When SnGe4Se2Te3 (space group R3m) is calculated with GGA-PBEsol (remark: doubtful: the cell is unstable against strain in DFT), the single-crystal elastic constant C11 is 102.1 GPa, the single-crystal elastic constant C12 is 21.67 GPa, the single-crystal elastic constant C13 is 28.35 GPa, the single-crystal elastic constant C33 is 54.42 GPa and the single-crystal elastic constant C44 is -1.43 GPa. We ran GGA-PBEsol on a neutral missing O atom (2-fold site) in PbVO3Cl (space group Pnma) (48-atom cell) and found that its M_tot per cell is 2 μ_B and its largest local magnetic moment (spin contribution) is 0.322 μ_B. We ran r2SCAN+rVV10 on Mn substituting for Hf in 1T-HfS2 (space group P-3m1) (1 in 9) and found that its lattice parameter a is 3.601 Å, its lattice parameter c is 5.890 Å, its mean distance between the dopant and its 6 nearest neighbours is 2.399 Å and its atomic volume change ΔΩ/Ω_0 is -1.483 %. When a (100) surface slab of YMnSiN (about 7 Å thick (on the ordered crystal's own axes), with Co for the outermost Mn) is calculated with r2SCAN meta-GGA (remark: doubtful), the work function is 3.60 eV. We ran HSE06 hybrid DFT on a (010)-oriented Hf2CuGe2 surface (space group C2/m) (3.8 Å film) and found that its work function is 4.41 eV. We ran MACE-MPA-0 (machine-learned potential) on a neutral Sb-on-Se antisite (site 2 of 2) in La4SnSbSe2 (space group P2/m) (32-atom cell, from the pure elements) and found that its E_f is 1.54 eV. When a neutral missing O atom (3-fold site) in lutetium orthoaluminate (space group Imma) (40-atom cell) is calculated with DSH, the calculated HOMO-LUMO gap is 3.863 eV. When a freestanding sheet of NbMn2S6 (space group C2/m) (2 layers) is calculated with DFT-LDA, the work function is 5.76 eV.